Compound & Space group & Method & Result \\
\hline
BiCu$_{3}$Se$_{4}$ & P$\bar{4}$3m & MACE-MPA-0 (machine-learned potential) & ΔE$_{f}$ -0.20 eV/atom \\
MgLaNi2Sn2 & P-3m1 & DFT-r2SCAN & mean density of states in a window of roughly ±0.2 eV centred on E$_{F}$ 0.602 states/eV per atom \\
CrNi$_{6}$Ti & Pmm2 & DFT-HSE06 & mean density of states in a window of roughly ±0.4 eV centred on E$_{F}$ 0.309 states/eV per atom; DOS spin polarization near E$_{F}$ -2.92 %; maximum local spin moment 3.146 Bohr magnetons \\
CoGeRuZr & P$\bar{4}$3m & DFT-r2SCAN & volume per atom 14.6 Å^3/atom \\